{"compound": "(010)-oriented monoclinic Li2 O3 Ti1 surface", "space_group": "C2/c, monoclinic", "system": "8.6 Å thick layer", "method": "rigid-ion Morse (force field)", "specific surface energy [J/m²]": 2.11}
{"compound": "zinc-blende ZnSe", "space_group": "F-43m", "system": "(110) surface, 10.0 Å film", "experiment": "surface energy = 0.6 J/m² ((110) face, fracture energy, fracture experiments)", "method": "PET-OMat-S+D3(BJ) (machine-learned potential)", "specific surface energy [J/m²]": 0.55}
{"compound": "Ni2MnIn", "space_group": "Fm-3m", "system": "(110) surface, 6.4 Å film", "method": "DFT-PBE", "specific surface energy [J/m²]": 1.33}
{"compound": "(112̄0)-oriented rhombohedral Mo6 W1 surface", "space_group": "R3̄, rhombohedral", "system": "5.9 Å thick layer", "method": "DFT-PBEsol", "specific surface energy [J/m²]": 3.42}
{"compound": "MgSiO3", "space_group": "C2/m", "system": "(001) surface, 11.0 Å film", "method": "DFT-PBEsol", "specific surface energy [J/m²]": 1.58}
{"compound": "(001)-oriented Th2S3-type Ti₂O₃ surface", "system": "4.1 Å thick layer", "method": "DFT-PBE", "specific surface energy [J/m²]": 1.66}
{"compound": "Co2FeSi", "space_group": "Fm-3m", "system": "(110) surface, 6.0 Å film", "method": "PET-OMat-S (machine-learned potential)", "specific surface energy [J/m²]": 1.93}
{"compound": "(010)-oriented orthorhombic Mo1 Ta1 W1 surface", "space_group": "Fmm2, orthorhombic", "system": "11.3 Å thick layer", "method": "PET-OMAD-S (machine-learned potential)", "specific surface energy [J/m²]": 3.03}